First-principles data

ZrRu6P4 (P-6m2, No. 187), P_Ru^{×} defect (4-fold site), vs. pure elements, 33 atoms/cell by GGA-PBEsol → E_form 2.83 eV
ordered Sc0.625Al0.375N (P4mm, No. 99), v_Sc^{×} defect (site 3 of 4), vs. pure elements, 32 atoms/cell by rSCAN (remark: doubtful: it includes the strain energy of another functional's geometry) → E_form 9.74 eV
YZrN2 (P4/mmm), neutral Y vacancy, 32-atom cell, from the pure elements by HSE (remark: doubtful: it includes the strain energy of another functional's geometry) → E_form 4.71 eV
Rh2Ni5Al7 (P2/m, No. 10), v_Al^{×} defect (site 4 of 4), vs. pure elements, 28 atoms/cell by r²SCAN → E_form 2.61 eV
Ba2PtGa (R3m, No. 160), v_Ga^{×} defect, vs. pure elements, 28 atoms/cell by HSE (remark: doubtful: it includes the strain energy of another functional's geometry) → E_form 1.00 eV
LaPdAgSn2 (P4/nmm), neutral H interstitial, 30-atom cell, from the pure elements by r²SCAN → E_form 0.37 eV
MgYAgCu (F-43m), neutral Ag vacancy, 32-atom cell, from the pure elements by GGA-PBEsol → E_form 0.75 eV
AgBi3O4Br2 (Amm2), neutral O vacancy, 30-atom cell, from the pure elements by GGA-PBEsol → E_form 2.92 eV
In5GaP2As4 (P3m1, No. 156), v_In^{×} defect (site 5 of 5), vs. pure elements, 48 atoms/cell by HSE (remark: doubtful: it includes the strain energy of another functional's geometry) → E_form 4.17 eV
Heusler DyAg2In, v_Dy^{×} defect, vs. pure elements, 32 atoms/cell by GGA-PBEsol (remark: doubtful: the cells may be in different spin or electronic states, so their differences needn't come from the stated change) → E_form 1.51 eV
Y2Pt4GeSi3 (P-4m2), neutral Si vacancy (4-fold site), 30-atom cell, from the pure elements by r²SCAN → E_form 1.00 eV
TiNb2WAl12 (Cmm2, No. 35), C_i^{×} defect, vs. pure elements, 48 atoms/cell by GGA-PBEsol → E_form 1.34 eV